Simulation summary

- AlNi5Fe (No. 123): PET-OMat-S (machine-learned potential) (remark: not the ground state) E_form -0.07 eV/atom